Q: What does HSE06-D3(BJ)//r2SCAN+rVV10 with a ωB97M-V cluster correction give for the reaction O-H* + SnMe(NMe2)3 → O-Sn(NMe2)3* + CH4 (first ligand exchange) on hydroxylated α-cristobalite SiO₂(101) (single silanols, 4.9 OH/nm²) (lateral cell size 1.63 nm²) (remark: not checked against measurements)?
A: The reactant adsorption energy (negative if bound) is -1.34 eV, the overall reaction energy ΔE (isolated reactants → isolated products) is -1.71 eV, the energy of the adsorbed products relative to the separated reactants, prior to desorption is -1.86 eV and the E_des of the gas-phase product is 0.15 eV.

Q: What does rev-vdW-DF2//r2SCAN+rVV10 give for the ligand transfer F* + AlCl(CH3)2 → Cl* + AlF(CH3)2, which hands Cl to a top Al atom (originally bonded to 5 F) on α-AlF₃(01-12) at its fivefold-coordinated site (A = 1.92 nm² per surface cell) (remark: not checked against measurements)?
A: The adsorption energy before reaction (negative if bound) is -1.92 eV.

Q: What does HSE06-D3(BJ)//r2SCAN+rVV10 give for the etch step (*Ge)3GeBr + H(g) → (*Ge)2GeHBr + *Ge• (H• breaking the Ge-Ge back bond) on Ge(111):Br (1 Br per top Ge) (1.25 nm² slab model) (remark: not checked against measurements)?
A: The reactant adsorption energy (negative if bound) is -0.03 eV.

Q: What does RPBE//r2SCAN+rVV10 give for the etch step *W + *OH + HBr(g) → *W-Br + H2O(g) (HBr turning OH into H2O; once the site has reacted with 1 HBr) on (2×1)-O/W(110) with ½ ML O in threefold hollow sites (A = 1.13 nm² per surface cell) (remark: not checked against measurements)?
A: The adsorption energy before reaction (negative if bound) is -0.10 eV.

Q: What does rev-vdW-DF2//r2SCAN+rVV10 give for the ligand transfer F* + Al(CH3)2(OCH3) → OCH3* + AlF(CH3)2, which hands OCH3 to a top Zn atom (originally bonded to 4 F and 1 O) on fluorinated w-ZnO(10-10) (11.9 F/nm²) (A = 1.34 nm² per surface cell) (remark: not checked against measurements; the surface is metastable, as it has a lower form)?
A: The adsorption energy before reaction (negative if bound) is -2.07 eV.

Task: estimate the HSE06-D3(BJ)//r2SCAN+rVV10 result for the reaction O-Sn(OMe)3* + H2O → O-Sn(OH)(OMe)2* + MeOH (co-reactant's ligand exchange; following O-H* + Sn(OMe)4 → O-Sn(OMe)3* + MeOH; the grafted Sn is bonded to two O and one OH of the surface) on hydroxylated β-Ga₂O₃ substrate, (010) face, OH site density 5.8 nm^-2 (terminal) and 5.8 nm^-2 (bridging) (lateral cell area of 1.37 nm²) (remark: not checked against measurements).
Answer: adsorption energy before reaction (negative if bound) -0.67 eV, reaction energy ΔE, separated reactants → separated products -0.05 eV, ΔE_rxn from the separated reactants to the adsorbed products, prior to desorption -0.41 eV and desorption energy of the gas-phase product 0.36 eV

Q: What does rev-vdW-DF2//r2SCAN+rVV10 give for the reaction SiH3(NiPr2) → SiH3* + NiPr2* (dissociative adsorption) on Si(100)-p(2×2) buckled-dimer surface, adsorbate-free (lateral cell size 1.18 nm²) (remark: not checked against measurements)?
A: The reactant adsorption energy (negative if bound) is -1.24 eV and the ΔE_r (separated reactants → product) at the best site found is -2.53 eV.

Task: estimate the HSE06-D3(BJ)//r2SCAN+rVV10 with a CCSD(T) cluster correction result for the etch step (*N)2(*NH)SiF + HF(g) → (*N)2SiF2···*NH2 (HF adding across the Si-N back bond (to *NH); biaxially strained by -4%) on (0001) surface of β-Si₃N₄ terminated by NH₂ (6.0 nm⁻²) and NH (6.0 nm⁻²) (1.38 nm² slab model) (remark: not checked against measurements).
Answer: reactant adsorption energy (negative if bound) -0.83 eV

Q: What does HSE06-D3(BJ)//r2SCAN+rVV10 give for the etch step (*Si)3CH + H(g) → (*Si)2CH2 + *Si• (H• breaking the C-Si back bond, from the C side) on 4H-SiC(000-1), with one H on each top C atom (0.98 nm² cell) (remark: not checked against measurements; on the hexagonally stacked one of this polytype's two terraces)?
A: The reactant adsorption energy (negative if bound) is -0.03 eV and the energy change on forming the product from the separated reactants is 0.44 eV.

Task: estimate the r2SCAN+rVV10 result for the reaction GaCl3(g) → GaCl2* + Cl* (dissociative adsorption; GaCl2 goes to the In atom and Cl to the N atom) at two top atoms that face each other across a trough (bare In and bare N) on clean (10-10) surface of InN (lateral cell area of 1.61 nm²) (remark: not checked against measurements; a carrier lies partly on the slab's underside).
Answer: adsorption energy before reaction (negative if bound) -3.61 eV and E(product) − E(separated reactants) -1.21 eV

Task: estimate the rev-vdW-DF2//r2SCAN+rVV10 result for the reaction NH2N(CH3)2(g) → NH2* + N(CH3)2* (dissociative adsorption; NH2 goes to the Ga rest atom and N(CH3)2 to the Ga adatom) at an adatom and the nearest rest atom (bare Ga and bare Ga) on Ga-adatom-stabilized clean GaN(0001)-(2×2) surface (lateral cell area of 1.05 nm²) (remark: not checked against measurements).
Answer: adsorption energy before reaction (negative if bound) -1.38 eV and E(product) − E(separated reactants) -3.15 eV

Task: estimate the ωB97M-V//r2SCAN+rVV10 result for the ligand transfer F* + Hacac → acac* + HF, which hands acac to a top Li atom (originally bonded to 5 F) on LiF(100) (1.18 nm² cell) (remark: not checked against measurements).
Answer: adsorption energy before reaction (negative if bound) -0.65 eV

Q: What does r2SCAN+rVV10 give for the ligand transfer F* + TiCl4 → Cl* + TiFCl3, which hands Cl to a top La atom (originally bonded to 9 F; already with 2 Cl in place of as many F) on LaF3(0001) (1.33 nm² cell) (remark: not checked against measurements)?
A: The adsorption energy before reaction (negative if bound) is -1.26 eV.

Task: estimate the HSE06-D3(BJ)//r2SCAN+rVV10 result for the reaction O-H* + AlCl3 → O-AlCl2* + HCl (first ligand exchange) on hydroxylated ZrO₂(-111) of the monoclinic phase, with 4.5 bridging OH groups per nm² (lateral cell size 1.33 nm²) (remark: not checked against measurements; includes a rearrangement of the surface).
Answer: reactant adsorption energy (negative if bound) -4.04 eV

Q: What does r2SCAN+rVV10 give for the reaction Ti(NMe2)4 → Ti(NMe2)3* + NMe2* (dissociative adsorption) on bare AlN(10-10) (0.93 nm² cell) (remark: not checked against measurements)?
A: The adsorption energy before reaction (negative if bound) is -4.70 eV and the E(product) − E(separated reactants) is -4.92 eV.

Task: estimate the RPBE//r2SCAN+rVV10 result for the reaction WF6 → WF5* + F* (dissociative adsorption) on clean Pd(111) (lateral cell area of 1.05 nm²) (remark: not checked against measurements; its electronic state is in doubt).
Answer: adsorption energy before reaction (negative if bound) 0.39 eV, E(product) − E(separated reactants) 2.09 eV and energy of reaction from isolated reactants to product, at the best site identified 1.99 eV